Q: What does LDA give for the (001) surface plane of YFeF6 (space group Fm-3m) (12.3-Å-thick slab)?
A: The largest atomic spin magnetic moment is 3.768 μ_B.